Crystal  Case  Theory  Remark  Result
V on Ni's site in amorphous Ni55W45  mean over sites  RPBE on r2SCAN geometries  not checked against measurements; a learned potential made the glass; only 2 sites gave a value; sites were chosen for an easy hop of the host's atom  binding energy with an adjacent nickel vacancy, positive when binding is favorable -0.08 eV
Ge on Ni's site in amorphous Ni50Ta50  mean over sites  PBEsol on r2SCAN geometries  not checked against measurements; a learned potential made the glass; only 2 sites gave a value; sites were chosen for an easy hop of the host's atom  binding energy with an adjacent nickel vacancy, positive when binding is favorable 0.12 eV; hopping barrier to a neighbouring vacant Ni site 1.29 eV
amorphous Ni60Nb40 with one Ni atom replaced by B  avg. over sites  PBEsol on r2SCAN geometries  not checked against measurements; a learned potential made the glass; some hops differ from the host atom's; only 2 sites gave a value; sites were chosen for an easy hop of the host's atom  binding energy with an adjacent nickel vacancy, positive when binding is favorable 0.13 eV
Hf on Ni's site in amorphous Ni50Ta50  mean over sites  PBEsol on r2SCAN geometries  not checked against measurements; a learned potential made the glass; some hops differ from the host atom's; only 2 sites gave a value; sites were chosen for an easy hop of the host's atom  binding energy with an adjacent nickel vacancy, positive when binding is favorable 0.32 eV